Computed values

* Ti₂CSn (C2/m): PBEsol+DMFT largest long-lived d-shell local moment in the paramagnetic state 0.089 μ_B, highest instantaneous on-site magnetic moment of the d electrons 1.574 μ_B, ratio of the quasiparticle effective mass to the band mass 1.129
* Al₂CoHf (P4/mmm), neutral Co monovacancy (VCo), simulation box of 32 atoms: PBEsol+DMFT largest long-lived d-shell local moment in the paramagnetic state 0.342 μ_B, highest instantaneous on-site magnetic moment of the d electrons 1.364 μ_B
* chalcopyrite copper gallium sulfide, Ru at the Cu position (RuCu), 1 out of 10: PBEsol+DMFT largest long-lived d-shell local moment in the paramagnetic state 2.375 μ_B, highest instantaneous on-site magnetic moment of the d electrons 2.535 μ_B
* (112̄0) CuCo₃Ru surface (R3m), 3.8 Å thick film: PBEsol+DMFT largest long-lived d-shell local moment in the paramagnetic state 1.375 μ_B, highest instantaneous on-site magnetic moment of the d electrons 1.790 μ_B, ratio of the quasiparticle effective mass to the band mass 3.022
* RuSr₃O₅ (Immm): PBEsol+DMFT largest long-lived d-shell local moment in the paramagnetic state 1.211 μ_B, highest instantaneous on-site magnetic moment of the d electrons 1.824 μ_B, ratio of the quasiparticle effective mass to the band mass 2.932
* (010) VTa₂O₆ surface (C2/m), 3.7 Å thick film: PBEsol+DMFT largest long-lived d-shell local moment in the paramagnetic state 2.929 μ_B, highest instantaneous on-site magnetic moment of the d electrons 3.000 μ_B
* Co₂C (dicobalt carbide) (Pnnm): PBEsol+DMFT largest long-lived d-shell local moment in the paramagnetic state 0.211 μ_B, highest instantaneous on-site magnetic moment of the d electrons 1.451 μ_B, ratio of the quasiparticle effective mass to the band mass 1.511
* ordered Hf₀.₇₅Ti₀.₂₅C (Cmce): PBEsol+DMFT largest long-lived d-shell local moment in the paramagnetic state 0.000 μ_B, highest instantaneous on-site magnetic moment of the d electrons 1.458 μ_B, ratio of the quasiparticle effective mass to the band mass 1.021
* CoFe (P-3m1): PBEsol+DMFT largest long-lived d-shell local moment in the paramagnetic state 2.314 μ_B, highest instantaneous on-site magnetic moment of the d electrons 2.630 μ_B
* TaFePt2 (I4/mmm): PBEsol+DMFT largest long-lived d-shell local moment in the paramagnetic state 2.074 μ_B, highest instantaneous on-site magnetic moment of the d electrons 2.453 μ_B
* Cu₄Co, (0001) thin film, ~10 Å slab cut parallel to {111} of the cubic parent structure, with Ru occupying the outermost Cu sites: PBEsol+DMFT largest long-lived d-shell local moment in the paramagnetic state 0.830 μ_B, highest instantaneous on-site magnetic moment of the d electrons 1.615 μ_B, ratio of the quasiparticle effective mass to the band mass 1.770
* (101) CuPt₃Co₂ surface (P4/mmm), 5.2 Å thick film: PBEsol+DMFT largest long-lived d-shell local moment in the paramagnetic state 1.717 μ_B, highest instantaneous on-site magnetic moment of the d electrons 1.959 μ_B
* RuSrBa₂Sb₂O₆ (P3̄m1): PBEsol+DMFT largest long-lived d-shell local moment in the paramagnetic state 0.006 μ_B, highest instantaneous on-site magnetic moment of the d electrons 1.001 μ_B, ratio of the quasiparticle effective mass to the band mass 1.034
* (001) TiHfSi surface (P4/nmm), 14.5 Å thick film: PBEsol+DMFT largest long-lived d-shell local moment in the paramagnetic state 0.160 μ_B, highest instantaneous on-site magnetic moment of the d electrons 1.637 μ_B, ratio of the quasiparticle effective mass to the band mass 1.107
* NbMoVS₆ (Cm): PBEsol+DMFT largest long-lived d-shell local moment in the paramagnetic state 0.309 μ_B, highest instantaneous on-site magnetic moment of the d electrons 1.781 μ_B, ratio of the quasiparticle effective mass to the band mass 1.194
* CrLi₂O₂F (P3̄m1), neutral F monovacancy (VF), simulation box of 24 atoms: PBEsol+DMFT (remark: not the ground state) largest long-lived d-shell local moment in the paramagnetic state 2.890 μ_B, highest instantaneous on-site magnetic moment of the d electrons 3.024 μ_B
* Sn₂RhIrMg₄ (P6̄m2): PBEsol+DMFT largest long-lived d-shell local moment in the paramagnetic state 0.021 μ_B, highest instantaneous on-site magnetic moment of the d electrons 1.008 μ_B
* GaNi₂GeO₆ (R3), neutral Ni monovacancy (VNi) (site 1 of 2), simulation box of 40 atoms: PBEsol+DMFT largest long-lived d-shell local moment in the paramagnetic state 1.800 μ_B, highest instantaneous on-site magnetic moment of the d electrons 1.852 μ_B
* CoNi5S8 (I-4m2), neutral Ni vacancy (4-fold site), 28-atom cell: PBEsol+DMFT largest long-lived d-shell local moment in the paramagnetic state 0.296 μ_B, highest instantaneous on-site magnetic moment of the d electrons 1.556 μ_B
* Co₂FeMn (P4/mmm), Ni at the Fe position (NiFe), 25% Ni substitution: PBEsol+DMFT largest long-lived d-shell local moment in the paramagnetic state 3.336 μ_B, highest instantaneous on-site magnetic moment of the d electrons 3.545 μ_B
* (100) SnAgPd₄ surface (C2/m), 4.2 Å thick film: PBEsol+DMFT largest long-lived d-shell local moment in the paramagnetic state 0.020 μ_B, highest instantaneous on-site magnetic moment of the d electrons 0.599 μ_B, ratio of the quasiparticle effective mass to the band mass 1.027
* Co₈Ta (I4/mmm): PBEsol+DMFT largest long-lived d-shell local moment in the paramagnetic state 0.589 μ_B, highest instantaneous on-site magnetic moment of the d electrons 1.558 μ_B
* AlMo₂W (P4₂/mmc), Re at the W position (ReW), 1 out of 8: PBEsol+DMFT largest long-lived d-shell local moment in the paramagnetic state 0.104 μ_B, highest instantaneous on-site magnetic moment of the d electrons 1.751 μ_B
* Ba3Fe3Si2TaO14 (P321): PBEsol+DMFT (remark: not the ground state) largest long-lived d-shell local moment in the paramagnetic state 4.688 μ_B, highest instantaneous on-site magnetic moment of the d electrons 4.717 μ_B
* CuMg₃CaSe₅ (Imm2): PBEsol+DMFT largest long-lived d-shell local moment in the paramagnetic state 0.049 μ_B, highest instantaneous on-site magnetic moment of the d electrons 0.437 μ_B, ratio of the quasiparticle effective mass to the band mass 1.018
* NiScF₅ (C2/c): PBEsol+DMFT (remark: not the ground state) largest long-lived d-shell local moment in the paramagnetic state 1.927 μ_B, highest instantaneous on-site magnetic moment of the d electrons 1.946 μ_B
* RuBaO₄F (C2/m): PBEsol+DMFT largest long-lived d-shell local moment in the paramagnetic state 0.534 μ_B, highest instantaneous on-site magnetic moment of the d electrons 1.719 μ_B
* Pd₄Cr (I4/m): PBEsol+DMFT (remark: not the ground state) largest long-lived d-shell local moment in the paramagnetic state 4.195 μ_B, highest instantaneous on-site magnetic moment of the d electrons 4.307 μ_B
* (001) Ni₄Co₄Fe surface (I4/mmm), 3.5 Å thick film: PBEsol+DMFT largest long-lived d-shell local moment in the paramagnetic state 2.780 μ_B, highest instantaneous on-site magnetic moment of the d electrons 2.904 μ_B
* Ni₅Fe₂ (R3̄m): PBEsol+DMFT largest long-lived d-shell local moment in the paramagnetic state 1.806 μ_B, highest instantaneous on-site magnetic moment of the d electrons 2.378 μ_B
* (110) IrCr₅ surface (P4/mmm), 8.0 Å thick film: PBEsol+DMFT largest long-lived d-shell local moment in the paramagnetic state 1.506 μ_B, highest instantaneous on-site magnetic moment of the d electrons 2.585 μ_B, ratio of the quasiparticle effective mass to the band mass 1.719
* (100) WV surface (P4/nmm), 9.2 Å thick film: PBEsol+DMFT largest long-lived d-shell local moment in the paramagnetic state 0.686 μ_B, highest instantaneous on-site magnetic moment of the d electrons 2.071 μ_B, ratio of the quasiparticle effective mass to the band mass 1.278